DFT results

cinnabar cadmium telluride in P3121, trigonal / r2SCAN / energy at which optical absorption first reaches 10 per micrometre 2.393 eV / reflectance at 589 nm 33.60 % / n(589 nm) 3.740 / Im(ñ) at 589 nm 0.254 / n(193 nm) 1.191 / Im(ñ) at 193 nm 2.039 [lab value: CdTe (F-43m): refractive index = 2.75 (below the absorption edge)]
PbTiAs2O8 in P-3, on the lattice of BaTiAs2O8 / DD-RSH-CAM / energy at which optical absorption first reaches 10 per micrometre 5.934 eV / reflectance at 589 nm 10.47 % / n(589 nm) 1.956 / Im(ñ) at 589 nm 0.000 / n(193 nm) 2.746 / Im(ñ) at 193 nm 0.599